Calculated properties

formula & space group & case & method & density of states within about 0.2 eV of the Fermi level [states/eV per atom] & energy relative to the unstrained cell [meV/atom] & uniaxial stress, positive in tension [GPa] \\
\hline
HfN3TiZr & Imm2 & -0.8% uniaxial strain along [100] & r2SCAN & 0.387 & 0.876 & -3.185 \\